{"formula": "CO on Mo(110) bearing a (2×1) half layer of O at threefold sites", "case": "coverage 0.89 × 10¹⁴ cm⁻², molecular state", "xc": "r²SCAN+rVV10", "shortest C(adsorbate)-Mo(surface) bond length [Å]": 2.01, "largest change in C-O bond length on adsorption [Å]": 0.032}